Simulation summary

## AlBNP [P-6m2]
vdW-DF-C09 results
lowest zone-centre optic mode frequency (negative when imaginary): 54.04 cm⁻¹

## AlLuP2 [P3m1, #156]
DFT (PBEsol) results
lowest zone-centre optic mode frequency (negative when imaginary): 53.46 cm⁻¹
direction-averaged optical dielectric constant: 8.365
n_avg (long-wavelength limit, mean over directions): 2.892